DFT results

BeCdGeO4 (No. 82) | MS0 | formation enthalpy: -1.99 eV/atom
Cs3F2Br (No. 164), (10-10) in-plane biaxial strain of -3% | PBEsol | volume per atom: 30.9 Å³ per atom
2H-WS2 (P63/mmc), -4.5% uniaxial strain along [1-100], other dimensions held | r2SCAN+D3(BJ) | average nearest-neighbour interatomic distance: 2.371 Å | d_min(W–first shell): 2.371 Å | maximum first-shell bond length around tungsten: 2.400 Å
Zr8LiPdAg2 (No. 139) | r2SCAN | minimum optical phonon frequency ω_min at the Γ point (imaginary modes negative): 35.52 cm⁻¹
HfNi2Si2 (No. 139) | BLYP | volume per atom: 14.3 Å³ per atom
InNiF6 (No. 148), -1.5% uniaxial strain parallel to [0001] | r2SCAN+rVV10 | maximum spin magnetic moment on a single atom: 2.248 μB
SrMg2As2 (No. 164) | r2SCAN | volume per atom: 25.0 Å³ per atom
NaLiPbGeS4 (No. 82) | r2SCAN+rVV10+SOC (remark: doubtful: the cell and its end members may not have kept one structure) | ΔE_mix vs. I-42m Li2PbGeS4 and I-42m Na2PbGeS4: -1.862 meV/atom
WRe2O8 (No. 164) | PBEsol | calculated band gap: 0.00 eV
CsCl-type potassium hydride (No. 221), (001) in-plane biaxial strain of -1.2% | optPBE-vdW (remark: without LO-TO splitting) | ω_max(Γ): 434 cm⁻¹
ordered Mg0.5Zn0.5I (No. 194) | PET-OMAD-S (machine-learned potential) | volume per atom: 37.9 Å³ per atom
Zr3In2Al (No. 123) | LDA | density of states within about 0.2 eV of the Fermi energy: 0.764 states/eV per atom
IrAgZn4Si2 (No. 187) | vdW-DF-cx | volume per atom: 15.4 Å³ per atom
indium tantalate (No. 65) | HSE06 (remark: doubtful: it includes the strain energy of another functional's geometry) | formation enthalpy: -2.43 eV/atom
SrRhF6 (No. 148) | HSE06 (remark: doubtful: it relaxed to a cell whose proportions differ from the given one's by over 8%) | magnetic moment per atom: 0.12 μB/atom
ZrGe2N4 (No. 160) | HSE06 | calculated band gap: 2.07 eV
ordered Cd0.75Zn0.25O (No. 215), under biaxial strain of +1% in the (110) plane, other dimensions fixed | HSE06 | average nearest-neighbour interatomic distance: 2.084 Å | d_min(O–first shell): 2.010 Å | maximum first-shell bond length around oxygen: 2.208 Å
Mg3ZnSeTe3 (No. 8) | PBEsol | hole effective mass (harmonic mean over directions): 0.380 mₑ | modulus of rigidity (Hill average): 14.54 GPa | VRH-averaged elastic modulus E: 39.02 GPa | νH: 0.342 | longitudinal sound velocity vl (polycrystalline): 3.830 km/s
WCo3Al2 (P4/mmm), -0.75% biaxial strain in the (001) plane | r2SCAN+rVV10 | volume per atom: 11.5 Å³ per atom
V4CoAg (P4/mmm), on the lattice of Ti4CoAg | WC | density of states within about 0.2 eV of the Fermi energy: 1.521 states/eV per atom | DOS spin polarization near EF: 41.94 % | maximum spin magnetic moment on a single atom: 1.172 μB
NbIrPb (F-43m) | WC | volume per atom: 20.4 Å³ per atom
YZn2Al (R-3m) | PBEsol | volume per atom: 18.9 Å³ per atom
CaCu2SiS4 (No. 121) | optB88-vdW (remark: doubtful: it includes the strain energy of another functional's geometry) | formation enthalpy: -1.01 eV/atom
NaCaCdSb (No. 216) | PET-OMAD-S (machine-learned potential) | minimum optical phonon frequency ω_min at the Γ point (imaginary modes negative): 70.72 cm⁻¹